Simulation summary

RbLiTiF6 [P312] by DFT-HSE06 => computed E_g 7.28 eV
In3PAs2 [Immm] by DFT (LDA) => E_form -0.06 eV atom⁻¹
TiCo2Al2 [R3m, No. 160] by EAM (force field) (remark: doubtful: it relaxed to a cell whose proportions differ from the given one's by over 8%) => lowest Γ-point phonon frequency excluding acoustic modes (imaginary reported as negative) 67.38 cm⁻¹
CuSnAgIn [Pmm2] by SevenNet-0 (machine-learned potential) (remark: without LO-TO splitting) => highest-frequency Γ mode without LO–TO splitting 202 cm⁻¹
In2MoWN6 [R3, No. 146] by DFT-r2SCAN => mass per unit volume 8.046 g cm⁻³, mean nearest-neighbour (NN) spacing 1.922 Å, cell parameter a 5.384 Å, lattice parameter c 14.64 Å, ⟨d⟩ from the In site to its 6 NNs 2.281 Å
Au3Li7 [C2/m, No. 12], lattice fixed to that of Au3Ag7 by DFT-r2SCAN => computed E_g 0.00 eV
Mg3HfCo8 [P3m1, No. 156] by MS-B86bl => net magnetization 0.91 μB per atom
D019 Fe3Ga, spin-parallel state by LDA (VWN) => net magnetization 1.52 μB per atom
In6GaSb7 [R3, No. 146] by HISS => V/N 33.4 Å³/atom
Mg5S2SeTe2 [C2/m, No. 12] by DFT-PBEsol => E_form -1.12 eV atom⁻¹
HfTiO4 [Cmmm] by DFT-HSE06 => computed E_g 3.77 eV; vs measured: HfTiO4 (orthorhombic, Pbcn): optical gap = 3.42 eV (film, annealed, indirect allowed transition, XPS Hf:Ti 0.38:0.62, optical absorption)
CuGa2SbSe2 [I-4m2, No. 119] by PET-MAD-S 1.6 (machine-learned potential) => bulk modulus B 57 GPa